Computed values

| Crystal | Case | Method | Remark | 300 K lattice thermal conductivity at a defect density of 1E17 cm-3 [W m-1 K-1] | kL (300 K, defect conc. 1e18 cm⁻³) [W m-1 K-1] | κL at 300 K with 1 × 10¹⁹ defects/cm³ [W m-1 K-1] | 300 K lattice thermal conductivity at a defect density of 1E20 cm-3 [W m-1 K-1] | κph (T = 300 K, n_def = 1 × 10²¹ cm⁻³) [W m-1 K-1] |
|---|---|---|---|---|---|---|---|---|
| Ge | substitutional Ir atom, -1 charge state, excluding phonon scattering by free carriers | r2SCAN + T-matrix and Boltzmann transport | this method missed its lab check on dopants that give free carriers; rough, as its electronic state depends on the k-points | 59.2 | 54.6 | 41.5 | 20.0 | 5.49 |